First-principles data

| Formula | Space group | Method | Volume [Å³ per atom] |
|---|---|---|---|
| tetragonal strontium digallide | I4₁/amd | SevenNet-0 (machine-learned potential) | 26.2 |